* perovskite phase of KNbO3, film orientation: (001), biaxial strain: -3%, SG: P4mm, axes: pseudocubic, a ≤ b: GGA-PBEsol (remark: not checked against measurements) average Nb polar off-centering along a 0.000 Å, polar displacement parallel to b averaged over niobium sites 0.000 Å, mean polar displacement Δ_Nb along c 0.256 Å